{"formula": "MnCrF6", "sg": "R-3, rhombohedral", "xc": "DFT (r2SCAN)", "DOS within ~0.2 eV of E_F [states/eV per atom]": 0.681, "DOS spin polarization near E_F [%]": 100, "highest spin magnetic moment among all atomic sites [μB]": 3.633}
{"formula": "Hf6Ga2Ge", "sg": "P4/mmm, tetragonal", "xc": "DFT (PBEsol)", "DOS within ~0.2 eV of E_F [states/eV per atom]": 1.004}
{"formula": "TiPtIn", "sg": "P-62m, hexagonal", "xc": "v2-sregTM", "DOS within ~0.2 eV of E_F [states/eV per atom]": 0.473, "DOS spin polarization near E_F [%]": 19.39, "highest spin magnetic moment among all atomic sites [μB]": 0.293}
{"formula": "BaSrMnVO6", "sg": "F-43m, cubic", "xc": "DFT (PBEsol)", "DOS within ~0.2 eV of E_F [states/eV per atom]": 0.231, "DOS spin polarization near E_F [%]": -52.30, "highest spin magnetic moment among all atomic sites [μB]": 2.060}
{"formula": "ReIr3", "sg": "P63/mmc", "xc": "hybrid DFT (HSE06)", "remark": "doubtful", "DOS within ~0.2 eV of E_F [states/eV per atom]": 0.790}
{"formula": "CaPdP", "sg": "P6_3/mmc, hexagonal", "xc": "WC", "DOS within ~0.2 eV of E_F [states/eV per atom]": 0.614}
{"formula": "beta-diniobium carbide", "case": "pressurized to 9 GPa", "xc": "DFT (PBEsol)", "DOS within ~0.2 eV of E_F [states/eV per atom]": 0.430}
{"formula": "CrWN2", "sg": "Pmm2, orthorhombic", "case": "under biaxial strain of -0.8% in the (001) plane", "xc": "AM05", "DOS within ~0.2 eV of E_F [states/eV per atom]": 0.619, "mean magnitude of the group velocity on the Fermi surface [10⁵ m/s]": 3.343}